DFT results

| compound | space group | case | method | κ_L in the highest-conductivity direction (BTE, PBEsol, 300 K) [W/m-K] | PBEsol lattice thermal conductivity along the least conductive direction at 300 K [W/m-K] | lattice thermal conductivity anisotropy ratio (max/min) at 300 K in PBEsol | average lattice thermal conductivity of the isotopically pure crystal at 300 K (BTE, PBEsol) [W/m-K] | mean relative phonon linewidth at 300 K (BTE, PBEsol) [%] | thermal-conductivity-weighted median phonon mean free path Λ_50 at 300 K (Boltzmann transport, PBEsol) [nm] |
|---|---|---|---|---|---|---|---|---|---|
| IrKSSe | No. 156 | temperature: 300 | PBEsol | 15.56 | 2.36 | 6.6 | 11.32 | 0.8 | 48.0 |